Computed values

At the r2SCAN+rVV10 with HSE06 band edges level, a Zn-on-Te antisite in cubic ZnTe (Δμ at the growth limit of lowest defect ΔHf) shows a defect formation energy with EF halfway between the VBM and CBM of 2.89 eV.